Computed values

* SnPO₃F (space group P2₁/c, No. 14), Sn-119 Moessbauer spectrometry: r2SCAN+rVV10 Sn isomer shift relative to CaSnO₃ or SnO₂ 3.46 mm/s, tin quadrupole splitting Δ 2.00 mm/s, principal EFG component Vzz at the Sn site -24.0 ×10²¹ V/m², asymmetry parameter η of the Sn EFG tensor 0.21
* SnP₃O₉ (space group P6̄c2, No. 188), Sn-119 Moessbauer spectrometry: r²SCAN Sn isomer shift relative to CaSnO₃ or SnO₂ 2.34 mm/s, tin quadrupole splitting Δ 0.33 mm/s, principal EFG component Vzz at the Sn site -3.98 ×10²¹ V/m², asymmetry parameter η of the Sn EFG tensor 0.00